Calculated properties

Within LAK on r2SCAN geometries, an In atom (bonded to 6 O; 3.54 Å from the defect) at an O vacancy (charge +2; the missing O was bonded to 1 In, 1 Ga and 1 Zn; nearest metals In at 2.2 Å, Zn at 2.2 Å, Ga at 2.8 Å, Zn at 3.1 Å and In at 3.5 Å) in low-density amorphous InGaZnO4 (5.24 g/cm³) (remark: such values missed their lab check, which had only other elements; a learned potential made the glass; includes a lasting rearrangement of the glass) is found to have a ¹¹⁵In C_Q of 149 MHz.